Computed values

With HSE06, we obtain for the (100) surface of CaFeO3 in Pnma (5.3 Å film) a net magnetic moment μ of 0.8 μB/atom.

With HSE06, we obtain for the (112̄0) surface plane of BaGdO₂ in #166 (film 7.1 angstroms in thickness) a density of states within about 0.2 eV of the Fermi energy of 0.230 states/eV per atom, a spin polarization ratio near the Fermi energy of 40.93 % and a largest local magnetic moment (spin contribution) of 7.015 μ_B.